DFT results

the gas-phase reaction TiCl2(NH2)2 → TiCl2(NH2) + NH2 was studied in PBE0-D3(BJ), where its Ti-N distance to the leaving ligand in the reactant equals 1.857 Å, its total Wiberg-Mayer bond order to the leaving ligand equals 1.16, its relaxed force constant of the bond that breaks equals 367 N/m, its Bader charge on the leaving ligand in the reactant equals -0.45 e and its electronic dissociation energy to unrelaxed fragments equals 369 kJ/mol.